Computed values

the reaction Ti(C6H6)2(g) + 1/2 [Al(N(CH3)2)3]2(g) + 33/2 H2(g) → TiAl(s) + 3 CH3NCH2(g) + 12 CH4(g) | ωB97M-V with measured sublimation enthalpies and rev-vdW-DF2's formation energy of the solid (remark: this method missed its lab check) | ΔrH(298 K) -7.92 eV
H_i near the a-HfO₂/a-In₂O₃ interface, 0.5 Å into the amorphous HfO2 from interface 2, bonded to 1 O at charge +1, bonded to 2 In at charge -1 | HSE06 (remark: one site in one model; one charge is only metastable; its depth differs with its charge; this method missed its lab check) | (+1/0) charge transition level above the a-In₂O₃ VBM 5.43 eV | thermodynamic transition level (+1/0), energy below the conduction band minimum of amorphous In₂O₃ -3.40 eV | (+1/0) charge transition level above the a-HfO₂ VBM 5.44 eV | thermodynamic transition level (+1/0), energy below the conduction band minimum of amorphous HfO₂ 0.12 eV | (+1/-1) charge transition level above the a-In₂O₃ VBM 3.44 eV | thermodynamic transition level (+1/-1), energy below the conduction band minimum of amorphous In₂O₃ -1.40 eV
gas-phase SiH₄ activation by Rh(acac)(CO) via oxidative addition to form RhH(SiH₃)(acac)(CO), acac: acetylacetonate | ωB97X-D3(BJ) (remark: the bond is only partly broken in the product) | interatomic distance of the former Si–H bond in the product 1.94 Å | Mayer bond order between the formerly bonded Si and H atoms in the product 0.27 | distance between the newly bonded Rh and Si atoms in the product 2.29 Å | Rh-Si Mayer BO (bond formed, product) 0.93 | distance between the newly bonded Rh and H atoms in the product 1.57 Å | Rh-H Mayer BO (bond formed, product) 0.70
rutile-type TiO₂ with 1 Si substituted for Ti per 8 formula units, (110) film clamped to the lattice of RuO2, space group P1, the ideal rutile cell's axes a ≤ b | PBEsol (remark: not checked against measurements; for one orientation of the dopants; undoped rutile TiO2 comes out much too soft; includes local shifts around the defects) | average polar displacement of Ti along a 0.015 Å | mean polar off-centring of titanium along the b axis 0.010 Å | mean Ti polar displacement along the c axis 0.073 Å